Within PET-OMat-S+D3(BJ) (machine-learned potential), Al3As7B2In2 in R3m, #160 is found to have an E_f of 0.01 eV/atom.

Within r2SCAN+D3(BJ), NbSe5Te3W3 in P3m1, #156 is found to have an E_f of -0.48 eV/atom.

AsBiSn6 in R3m, #160 was studied in DFT-LDA (remark: doubtful: it includes the strain energy of another functional's geometry), where its E_f equals 0.02 eV/atom.

Within r2SCAN meta-GGA, Fe2Ni7 in P-62m, #189 ((10-10)-plane biaxial strain: +1.2%) is found to have a mean atomic volume of 11.0 A^3/atom.